DFT results

Calculations on Bi2VO4 (P21/c) with r²SCAN+U+rVV10 yield a density of 8.23 g/cm³ and an energy above competing phases of 56 meV/atom.
Calculations on YSc2Be3Al3Si3C9 (P63) with r2SCAN yield a density of 3.55 g/cm³ and a cohesive energy of 5.95 eV/atom.
Calculations on Al4Mo3B2 (P-3m1, #164) with r2SCAN yield a density of 5.63 g/cm³, an energy above competing phases of 224 meV/atom, a cohesive energy of 5.07 eV/atom and a states at Fermi level of 0.42 per eV per atom.
With PBEsol, we obtain for Nb3LaTe3O18 (P-3m1, #164) a density of 5.25 g/cm³ and an energy above competing phases of 53 meV/atom.